r²SCAN gives Rh5Ga2Ge (Pbam, no. 55) an energy to give off solid Ga of 1.56 eV per atom.